First-principles data

Crystal, System, Functional, Remark, Net Ru growth per cycle (400 °C) [atoms/nm²]
"thermal ALD of Ru on Ru(0001) from Ru(cymene)(chd), then NH3, then H2", "doses: 10 Pa for 2 s then 100 Pa for 10 s then 100 Pa for 10 s, with 5 s purges, chd: 1,3-cyclohexadiene, cymene: p-cymene", a mean-field microkinetic model on r2SCAN+rVV10//rev-vdW-DF2 (worse than guessing on published processes), "this model missed its lab check; the model has no sink for the precursor's carbon, so any that stays limits growth; self-limited growth, with solid C favoured", 0.81